Ca3Ga2Al4 (space group C2/m) | r2SCAN | perceptual lightness L* 81 | color coordinate a* 0.00 | CIE b* 0.00 | CIELAB chroma C* 0.00
LaMg$_4$Ag$_2$ (space group No. 136) | r2SCAN | perceptual lightness L* 87 | color coordinate a* -1 | CIE b* 5 | CIELAB chroma C* 5
C40 TaGe$_2$ | r2SCAN | perceptual lightness L* 80 | color coordinate a* -2 | CIE b* 1 | CIELAB chroma C* 2
Fe2Ge (space group P-3m1) | r2SCAN | perceptual lightness L* 81 | color coordinate a* -5 | CIE b* 8 | CIELAB chroma C* 9
Ti$_2$Ni$_2$GeSb (space group No. 122) | r2SCAN | perceptual lightness L* 76 | color coordinate a* 0.00 | CIE b* -2 | CIELAB chroma C* 2
Sn$_2$AsSe (space group No. 166) | r²SCAN+rVV10 | perceptual lightness L* 88 | color coordinate a* -3 | CIE b* 5 | CIELAB chroma C* 6
NbW6Mo5 (space group Immm) | r2SCAN | perceptual lightness L* 80 | color coordinate a* 1 | CIE b* 0.00 | CIELAB chroma C* 1
WCoP (space group No. 189) | r2SCAN | perceptual lightness L* 76 | color coordinate a* -1 | CIE b* 2 | CIELAB chroma C* 2
NiAu$_2$Sn$_2$ (space group No. 141) | r2SCAN | perceptual lightness L* 84 | color coordinate a* 1 | CIE b* 7 | CIELAB chroma C* 7
Ti$_2$WZn (space group No. 225) | r2SCAN | perceptual lightness L* 80 | color coordinate a* 0.00 | CIE b* 3 | CIELAB chroma C* 3
Sc$_2$Ni$_3$IrSi$_4$ (space group No. 115) | r2SCAN | perceptual lightness L* 74 | color coordinate a* 1 | CIE b* -1 | CIELAB chroma C* 2
La2ZnN2 (space group I4/mmm) | r2SCAN | perceptual lightness L* 73 | color coordinate a* -11 | CIE b* 11 | CIELAB chroma C* 16
PdGa$_3$ (space group No. 62) | r2SCAN | perceptual lightness L* 86 | color coordinate a* -1 | CIE b* 2 | CIELAB chroma C* 3
ScInSn$_2$ (space group No. 123) | r2SCAN | perceptual lightness L* 84 | color coordinate a* 1 | CIE b* 9 | CIELAB chroma C* 9
Hf$_2$VMn$_3$ (space group No. 166) | r2SCAN | perceptual lightness L* 79 | color coordinate a* -1 | CIE b* -1 | CIELAB chroma C* 1
BiIn2SnSe4 (space group P2/m) | r²SCAN+rVV10 | perceptual lightness L* 80 | color coordinate a* 0.00 | CIE b* 0.00 | CIELAB chroma C* 0.00
La3RhGa3Sn2 (space group P-62m) | r2SCAN | perceptual lightness L* 76 | color coordinate a* 3 | CIE b* -1 | CIELAB chroma C* 3
Ca4MgZnGa2 (space group R-3m) | r2SCAN | perceptual lightness L* 80 | color coordinate a* -3 | CIE b* -6 | CIELAB chroma C* 6
Sc$_3$Ru$_2$Pd (space group No. 123) | r2SCAN | perceptual lightness L* 72 | color coordinate a* 8 | CIE b* 3 | CIELAB chroma C* 8
Y$_3$Pd$_2$In$_4$ (space group No. 174) | r2SCAN | perceptual lightness L* 78 | color coordinate a* -2 | CIE b* 4 | CIELAB chroma C* 5
Ba2MgIr4Si4 (space group Cmcm) | r2SCAN | perceptual lightness L* 71 | color coordinate a* 1 | CIE b* 3 | CIELAB chroma C* 3
BaNiGa6 (space group P4/mmm) | r2SCAN | perceptual lightness L* 77 | color coordinate a* 5 | CIE b* -6 | CIELAB chroma C* 7
NiAgSn$_2$ (space group No. 164) | r2SCAN | perceptual lightness L* 81 | color coordinate a* 1 | CIE b* -2 | CIELAB chroma C* 2
Mg5Pt4Ga (space group P4/mmm) | r2SCAN | perceptual lightness L* 90 | color coordinate a* -1 | CIE b* 6 | CIELAB chroma C* 6